Calculated properties

r²SCAN predicts that Ti₂ZnGa₃ (R3̄m) (at the lattice parameters of Zr₂ZnGa₃) has an average DOS within approximately ±0.2 eV of the Fermi level of 0.617 states/eV per atom, a direction-averaged ω_p of 2.511 eV, an in-plane Drude plasma frequency of 2.574 eV, a ħω_p,c of 2.380 eV, a direction-averaged ρλ of 21.26 10⁻¹⁶ Ω m² and a ρλ figure of merit for basal-plane transport of 20.45 10⁻¹⁶ Ω m².

SG4 gives TaPt₂ (Cmcm) (+1.5% shear, axes [001] and [100]) an average DOS within approximately ±0.2 eV of the Fermi level of 0.447 states/eV per atom, a strain energy E_s of 1.253 meV/atom and a σ_shear of 1.704 GPa.

r2SCAN+SOC predicts that Ru₅Cu (P6̄2m) (at the lattice parameters of Ru₅Pt) has an average DOS within approximately ±0.2 eV of the Fermi level of 0.897 states/eV per atom.

rVV10 predicts that HfZrNbTe₆ (P3m1) ((0001) biaxial strain, ε = +1.6%) has an average DOS within approximately ±0.2 eV of the Fermi level of 0.508 states/eV per atom, a strain energy E_s of 3.693 meV/atom and an average of the two in-plane principal stresses (tension taken as positive) of 1.284 GPa.

HSE12s gives W₂IrNi (Pmm2) an average DOS within approximately ±0.2 eV of the Fermi level of 0.489 states/eV per atom and a mean magnitude of the group velocity on the Fermi surface of 5.508 10⁵ m/s.

optPBE-vdW predicts that Ti₄RuAg (P4/mmm) has an average DOS within approximately ±0.2 eV of the Fermi level of 0.612 states/eV per atom.

HSE06 gives Ti₂N (dititanium nitride) (P3̄m1) (+3.6% shear, axes [112̄0] and [11̄00]) an average DOS within approximately ±0.2 eV of the Fermi level of 0.658 states/eV per atom, a mean magnitude of the group velocity on the Fermi surface of 3.203 10⁵ m/s, a strain energy E_s of 8.835 meV/atom and a σ_shear of 6.198 GPa.

PBEsol+SOC predicts that TiGa₂Al (I4̄m2) (at the lattice parameters of ZrGa₂Al) has an average DOS within approximately ±0.2 eV of the Fermi level of 0.400 states/eV per atom and a mean magnitude of the group velocity on the Fermi surface of 5.225 10⁵ m/s.

BEEF-vdW predicts that WIr₅Al₄ (P4/mmm) has an average DOS within approximately ±0.2 eV of the Fermi level of 0.304 states/eV per atom.

PBEsol gives TiNb₃C₄ (Pm3̄m) (at the lattice parameters of Nb₃CrC₄) an average DOS within approximately ±0.2 eV of the Fermi level of 0.321 states/eV per atom.

LDA predicts that WNb (P2₁/m) (at the lattice parameters of TaNb) has an average DOS within approximately ±0.2 eV of the Fermi level of 0.784 states/eV per atom and a mean magnitude of the group velocity on the Fermi surface of 5.424 10⁵ m/s.

rVV10 gives TiMoRu3Ir3 (P4mm) (on the lattice of TiMoRu3Ni3) an average DOS within approximately ±0.2 eV of the Fermi level of 0.759 states/eV per atom.

HSE12s gives VNi (P2₁/m) (ε_[010] = -0.8%, uniaxial) an average DOS within approximately ±0.2 eV of the Fermi level of 0.828 states/eV per atom, a mean magnitude of the group velocity on the Fermi surface of 3.711 10⁵ m/s, a strain energy E_s of 0.564 meV/atom and a uniaxial stress (tension positive) of -2.128 GPa.

SOGGA11 predicts that Rh2AgCu3 (P4/mmm) has an average DOS within approximately ±0.2 eV of the Fermi level of 1.270 states/eV per atom, a near-E_F spin polarization of -14.19 % and a maximum local spin moment of 0.322 μB.

optB88-vdW gives TiPt2S3Se3 (P3m1) (-3% biaxial strain in the (0001) plane) an average DOS within approximately ±0.2 eV of the Fermi level of 0.112 states/eV per atom, a strain energy E_s of 18.76 meV/atom and an average of the two in-plane principal stresses (tension taken as positive) of -4.786 GPa.

r²SCAN gives Ru₃InSi₂ (P4/mmm) an average DOS within approximately ±0.2 eV of the Fermi level of 0.439 states/eV per atom, a direction-averaged ω_p of 5.664 eV, an in-plane Drude plasma frequency of 6.066 eV, a ħω_p,c of 4.761 eV, a direction-averaged ρλ of 12.14 10⁻¹⁶ Ω m² and a ρλ figure of merit for basal-plane transport of 10.60 10⁻¹⁶ Ω m².

PBEsol gives NbMnIrNi (Pmmm) an average DOS within approximately ±0.2 eV of the Fermi level of 0.864 states/eV per atom, a mean magnitude of the group velocity on the Fermi surface of 3.350 10⁵ m/s, a near-E_F spin polarization of 7.11 %, a Voigt–Reuss–Hill shear modulus of 124.8 GPa, a Young's modulus (Voigt–Reuss–Hill average) of 316.2 GPa and a maximum local spin moment of 1.948 μB.

SG4 gives Mg₄IrNiIn₂ (P6̄m2) an average DOS within approximately ±0.2 eV of the Fermi level of 0.542 states/eV per atom.

AM05 predicts that BaAsSi (P-6m2) has an average DOS within approximately ±0.2 eV of the Fermi level of 0.498 states/eV per atom and a mean magnitude of the group velocity on the Fermi surface of 6.410 10⁵ m/s.

PBEsol gives NiCu₂Sn₂ (P6̄m2) an average DOS within approximately ±0.2 eV of the Fermi level of 0.262 states/eV per atom.

vdW-DF-C09 predicts that BaPdGe₃ (I4mm) has an average DOS within approximately ±0.2 eV of the Fermi level of 0.377 states/eV per atom.

r²SCAN predicts that Zr₄AsC₂S (P6̄m2) (at the lattice parameters of Zr₄AsN₂S) has an average DOS within approximately ±0.2 eV of the Fermi level of 0.380 states/eV per atom.

r²SCAN predicts that PtCu₂Al (I4̄m2) has an average DOS within approximately ±0.2 eV of the Fermi level of 0.325 states/eV per atom, a mean magnitude of the group velocity on the Fermi surface of 8.287 10⁵ m/s, a Voigt–Reuss–Hill shear modulus of 55.44 GPa, a Young's modulus (Voigt–Reuss–Hill average) of 151.1 GPa, a stiffness matrix element C11 of 225.5 GPa and a stiffness matrix element C12 of 149.1 GPa.

r²SCAN gives BaCdPt₂Al (I4̄m2) (at the lattice parameters of BaCdPt₂In) an average DOS within approximately ±0.2 eV of the Fermi level of 0.459 states/eV per atom.